First-principles data

CoRb3H6 (Fm-3m, cubic) by DFT-HSE06 => calculated E_g^dir 4.441 eV
Ti4HfC5(110) slab (C2/m, monoclinic), 8.8 Å slab by DFT-PBEsol => E_vac − E_F 3.97 eV
Ni2CuTeO6 (R3, rhombohedral), neutral nickel-on-tellurium antisite defect, 40 atoms per supercell by PBEsol+DMFT => largest screened d-shell local moment in the paramagnetic phase 1.842 μB, largest instantaneous d-shell magnetic moment 1.899 μB
stannite-type ZnCu2SiTe4, lead-on-copper substitution, 1 out of 8 by DFT-PBEsol => ΔE_sub 1.64 eV
Bi5Y6Te(010) slab (C2/m, monoclinic), 13.2 Å slab by HISS => E_vac − E_F 3.66 eV
Ga5As2Sb3(100) slab (I-4m2, tetragonal), 4.2 Å slab by HSEsol => E_vac − E_VBM 5.15 eV
Au2YMg (P4/mmm, tetragonal) by DFT (LDA) => average DOS within approximately ±0.4 eV of the Fermi level 0.516 states/eV per atom
CuPd3Ba3 (C2/m, monoclinic) by r2SCAN+SOC => average DOS within approximately ±0.4 eV of the Fermi level 0.362 states/eV per atom